Within r2SCAN, Ti6MoIr (I4/mmm) is found to have a calculated density of 7.48 g/cm^3, a decomposition energy (negative if stable) of 40 meV per atom, an atomisation energy per atom of 5.41 eV/atom and a density of states at the Fermi level of 1.04 per eV per atom.
W3NiB3H (Cmcm, No. 63) was studied in r2SCAN, where its elastic shear modulus equals 148 GPa and its elastic modulus equals 385 GPa.